Calculated properties

clean GaAs(001)-c(4×4)β, reaction SbH3(g) → SbH2* + H* (dissociative adsorption) at the two atoms of one dimer (bare As and bare As), the dimer is the middle one of its block, 1.28 nm² cell | r2SCAN+rVV10 (remark: other bonds change too) | bond distance of the new Sb-As bond in the product state: 2.76 Å | bond distance of the new H-As bond in the product state: 1.51 Å
amorphous In-Ga-Zn oxide (In:Ga:Zn = 1:2:1), O atom (neighbours Ga at 1.82 Å (which has 4 O), Ga at 1.87 Å (4 O), In at 2.27 Å (6 O); 2.66 Å from the defect) at an O vacancy (charge +2; the missing O was bonded to 2 Ga and 1 Zn; nearest metals Ga at 2.5 Å, Zn at 2.7 Å, Ga at 2.7 Å, Ga at 2.9 Å and Ga at 3.1 Å), 1 eV broadening, energy scale calibrated to ZnO's measured peak | r2SCAN with a full core hole (remark: not checked against measurements; a learned potential made the glass) | σ_peak (O K-edge absorption, 1st of 2 peaks): 1.28 Mb | O K-edge XAS intensity at the top of peak 2 of 2 (as a cross section): 0.92 Mb
Ta4N5 (I4/m), Mo migration by the interstitial mechanism | r2SCAN meta-GGA | net Bader charge of the Mo atom in the transition state: 1.17 e | transition-state molybdenum magnetic moment: 0 μB | relaxation volume at the saddle point: 16.1 Å³ | minimum Mo-N distance at the transition state: 2.12 Å | minimum Mo-Ta distance at the transition state: 2.72 Å
amorphous In-Ga-Zn oxide (In:Ga:Zn = 1:3:6), O atom (bonded to 1 In and 3 Zn; 2.70 Å from the defect) at an O vacancy (charge 0; the missing O was bonded to 3 In and 1 Zn; nearest metals In at 2.0 Å, Zn at 2.4 Å, In at 2.5 Å, In at 2.5 Å and In at 3.0 Å) | LAK on r2SCAN geometries (remark: such values missed their lab check; a learned potential made the glass; it may ionize in a larger cell) | electric quadrupole coupling constant C_Q of the O-17 nucleus: -2.17 MHz
gas-phase dissociation ScCl3(NMe3) → ScCl3 + NMe3 | B2GP-PLYP-D3(BJ)//ωB97X-D3(BJ) (remark: not checked against measurements) | bond dissociation energy D_0: 1.97 eV
zinc-blende ZnS (F-43m, No. 216), La interstitial, at the global minimum of its migration energy profile | DD-r2SCAN (remark: not checked against measurements) | relaxation volume of the defect with charge +3, electron chemical potential at the VBM: 45.8 Å³ | relaxation volume at charge +3, Fermi level at the bottom of the conduction band: 75.5 Å³
near-interface V_Ga at the Al2O3/In0.5Ga0.5As(001) interface, As-terminated, 5.4 Å deep in In0.5Ga0.5As, interface 1, top As-terminated In0.5Ga0.5As(001)/Al2O3 interface | r2SCAN meta-GGA (remark: one site in one model; shallow levels aren't counted; the defect moves or rebonds away from this site) | stable charge state q for EF anywhere in the In0.5Ga0.5As band gap: 1 e
Al2O3 on GaSb(001) (Ga-term.), Ga atom (bonded to 2 O at 1.91 to 1.95 Å and 2 Sb at 2.67 to 2.73 Å; 0.8 Å into the GaSb from the interface) in a stack | HSE06 ΔSCF (remark: atoms' shifts narrowly missed their lab check; one small model of the interface) | Ga 2p chemical shift from the average binding energy in the bulk-like region of the GaSb: 0.60 eV
ruthenia (P42/mnm, No. 136), P at a vacancy trap on the O sublattice, P-O coordination number 3, off-lattice host Ru, incl. vacancy formation, μ_P from PH3 with H2 as product, μ_O from the pure element | r2SCAN+rVV10 on rescaled r2SCAN geometries (remark: not checked against measurements; run without spin, though r2SCAN would give the crystal moments) | solution energy E_sol excluding zero-point energy: 1.76 eV | heat of solution with the ZPE correction calculated in r2SCAN: 1.63 eV
aqueous-phase scission of the tungsten–oxygen bond in WO2(OH)-OWO2OH (a molecular model for WO3) by NH3, with 3 extra explicit water molecules and 1 M etchant, route where the new group first attaches to the metal | ωB97M-V/SMD//B3LYP-D4 (remark: this method missed its lab check; the change with temperature is unreliable; the metal has fewer neighbors than in many solids, so may react far more easily than its film; the metal may hold too few waters; ωB97M-V's barriers on metals are below measured ones; forms with a further bridge, which can be much lower, were left out) | effective activation Gibbs energy at 80 °C (maximum rise above the lowest preceding minimum, reactants included): 53.1 kJ/mol | lg(k/s⁻¹) per bond from Eyring theory at 80 °C and c(etchant) = 1 mol/L: 5.0
amorphous SiO2 surface bearing 1.4 free OH groups per square nanometer, etch step (*O)Si(OH)3 + H2O(g) → *OH + Si(OH)4(g) (H2O breaking the last Si-O back bond; once the site has reacted with 2 H2O), surface Si with pre-reaction bonds to O of 1.61, 1.63, 1.63 and 1.63 Å, of which the 1.63 Å one breaks, lateral cell area 1.45 nm² | transition-state theory on HSE06-D3(BJ)//r2SCAN+rVV10 (remark: r2SCAN+rVV10 missed its lab check on barriers; one patch of a glass that a learned potential made; one site of one small amorphous model; the reference surface relaxed to a lower form; the surface is metastable, as it has a lower form) | log₁₀ of the barrier-crossing rate (s⁻¹ per free site) from the gas phase at 25 °C and 1 Torr: -14.5 | log₁₀ of the barrier-crossing rate (s⁻¹ per free site) from the gas phase at 250 °C and 1 Torr: -7.7 | log₁₀ of the barrier-crossing rate (s⁻¹ per free site) from the gas phase at 600 °C and 1 Torr: -3.9 | log10 k (k in s⁻¹, reaction from the adsorbed state, 25 °C): -14.3 | log10 k (k in s⁻¹, reaction from the adsorbed state, 250 °C): -3.1 | log10 k (k in s⁻¹, reaction from the adsorbed state, 600 °C): 2.8
C_O + H near the interface of amorphous HfO2 on amorphous In3GaZn2O8, 2.5 Å from interface 1 on the amorphous In3GaZn2O8 side | r2SCAN meta-GGA (remark: one site in one model; includes a wider rearrangement of the stack; its depth differs with its charge; the passivant doesn't stay bonded at the defect; not checked against measurements) | hydrogen binding energy (positive when bound, relative to the free atom) for a charge-conserving reaction at q = +4: 0.47 eV | hydrogen binding energy (positive when bound, relative to the free atom) for a charge-conserving reaction at q = +3: 3.34 eV | binding energy with respect to atomic H (positive = exothermic binding) at EF = EV of amorphous In3GaZn2O8: 3.46 eV | hydrogen binding energy (positive when bound, relative to the free atom) for a midgap Fermi level in amorphous In3GaZn2O8: 2.87 eV | binding energy with respect to atomic H (positive = exothermic binding) at EF = EC of amorphous In3GaZn2O8: 2.28 eV
amorphous In-Ga-Zn-O (In:Ga:Zn = 2:1:2), O atom (bonded to 1 In, 1 Ga and 1 Zn; 2.54 Å from the defect) at interstitial H (charge +1; as a hydroxyl; nearest metals Zn at 2.5 Å, Zn at 2.5 Å, Ga at 2.5 Å, In at 2.7 Å and In at 3.2 Å) | r2SCAN meta-GGA (remark: such values missed their lab check; a learned potential made the glass) | electric quadrupole coupling constant C_Q of the O-17 nucleus: 6.31 MHz | electric field gradient asymmetry parameter: 0.40
the reaction Ni(dmap)2* → Ni(dmap)* + dmap* on Ni/Si-terminated NiSi(111) precovered with 3.9 CH3 per nm², 1.54 nm² cell, dmap: 1-dimethylamino-2-propoxide | harmonic transition-state theory on optB88-vdW//rev-vdW-DF2 (remark: the same calculation in rev-vdW-DF2 missed its lab check on clean surfaces' barriers; a bond is so stretched that an adsorbate may be little more than its pieces; the barrier may be far too high, as the path may not begin at the reactant's lowest pose; the saddle has no imaginary mode on a rigid slab; the layer rearranges into a higher form than its reference, and a lower one may exist; DFT didn't follow the whole path; may be too fast, as any rise to the separated fragments isn't counted) | log10 k_fwd (s⁻¹) at 200 °C: -9.5 | log10 k_fwd (s⁻¹) at 300 °C: -5.7 | log10 k_fwd (s⁻¹) at 400 °C: -3.0
Si2Cl6* → 2 SiCl3* reaction on silicon-terminated tetragonal MoSi2(112) precovered with 12.1 fluorine atoms per nm², 1.24 nm² surface supercell | rev-vdW-DF2 (remark: this method missed its lab check on clean surfaces' barriers; the surface itself rearranges; may include a further rebuilding of the surface; only an estimate, as no saddle converged) | activation energy from the adsorbed reactant: 2.86 eV | Ea,app (from the gas-phase reactant): 2.29 eV
an extra Re atom in amorphous Hf41Si11N48, relaxed from the largest voids, mean over sites | RPBE on r2SCAN geometries (remark: the same calculation in r2SCAN missed its lab check; a learned potential made the glass; single hops understate the barrier to diffusion) | lowest hopping barrier (single jump): 1.45 eV | saddle-point solution energy of the lowest-barrier hop vs. bulk Re: 2.77 eV
reaction Ir(CH2CHCHCH2)(Cp)* → Ir(CH2CHCHCH2)* + (Cp)* on Ir(111) precovered with 7.4 O per nm², 1.61 nm² surface supercell | optB88-vdW//rev-vdW-DF2 (remark: the same calculation in rev-vdW-DF2 missed its lab check on clean surfaces' barriers; DFT didn't follow the whole path; the clean surface's value is doubtful; it binds differently on the clean surface) | difference in gas-referenced transition-state energy between the covered and clean surfaces (covered − clean): 0.08 eV
adsorbed Ge monomer on fully F-capped Si(111) (one F per topmost Si) | r2SCAN+rVV10 (remark: not checked against measurements; a lower site may have been missed; an idealized termination; one such structure, met by chance) | adsorption energy from the free atom, once it has entered or rearranged the surface: -2.109 eV
MgZnO2, Pmc2₁ phase, with 3.12% of O replaced by H (1.3 × 10^21 cm^-3), ordered alloy, periodic array of neutral dopants, site beside 2 Mg and 2 Zn, at the undoped r2SCAN lattice, site symmetry m, no spin-orbit coupling | LAK on r2SCAN geometries (remark: not checked against measurements; another form is close in energy, and other methods may prefer it) | height of the Fermi level above the conduction band bottom in the undoped crystal with the same free-electron density and a uniform neutralising background: 1.086 eV
ligand-exchange pathway from Rh(CH2CHCH2)3 + TiCl4 to Rh(CH2CHCH2)2Cl + Ti(CH2CHCH2)Cl3 in the gas phase | transition-state theory with Eckart tunneling on r2SCAN-D4//ωB97X-D3(BJ) (remark: not checked against measurements; part of the path wasn't followed, so the barrier may be higher; a lower saddle may exist) | log10(k∞/cm³ molecule⁻¹ s⁻¹) at 100 °C: -25.4 | log10(k∞/cm³ molecule⁻¹ s⁻¹) at 200 °C: -23.4 | log10(k∞/cm³ molecule⁻¹ s⁻¹) at 300 °C: -22.1 | log10(k∞/cm³ molecule⁻¹ s⁻¹) at 400 °C: -21.2
monoclinic zirconium(IV) oxide (P21/c, No. 14), complex formed by a N atom occupying an O lattice site and a Ca atom occupying a Zr lattice site, charge +2, spin 1/2, on the O site with 3 Zr at a mean 2.09 Å, about C1 symmetry, nucleus: Zr with 7 O at 2.03 to 2.27 Å and 1 N at 2.58 Å, 2.58 Å from the atom with the most spin | r2SCAN on HSE06 geometries (remark: the isotropic part is numerically unsure by about 3 MHz; the isotropic part lacks core polarization; in a test radical the isotropic part was over 25% off the all-electron value) | ⁹¹Zr isotropic hyperfine coupling constant: -10.9 MHz
amorphous InGaZnO4 with 6.9 OH per nm², band of the O-H stretch of hydrogen-bonded OH bonded to Ga and In (the lower in wavenumber of 2 such; one mode per cell) at the reacting site after the step O-H* + WF6 → O-WF5* + HF, 1.2 nm² cell | DFT (PBEsol) (remark: such values missed their lab check in r2SCAN+rVV10; one small patch, and a learned potential made the glass; the product may have lower forms) | harmonic frequency: 2998 cm-1
Ge4SeS3 (P-1, No. 2), Pt atom occupying a Ge lattice site, chemically ordered alloy, 2i lattice site, coordination shell of 2 S and 1 Se with mean radius 2.48 Å | r2SCAN+rVV10 with HSE06 band edges (remark: a further charge may be stable) | highest stable charge state: 1 e
cubic yttrium sesquioxide (Ia-3, No. 206), complex formed by a N atom occupying an O lattice site and a Hf atom occupying an Y lattice site, charge +1, spin 1/2, on the Y site with 6 O at a mean 2.28 Å, about C1 symmetry, nucleus: Hf with 5 O at 2.10 to 2.18 Å and 1 N at 2.14 Å, part of the defect, 2.14 Å from the atom with the most spin | DD-PBE0 on HSE06 geometries | local spin population from Voronoi analysis: -0.016 electrons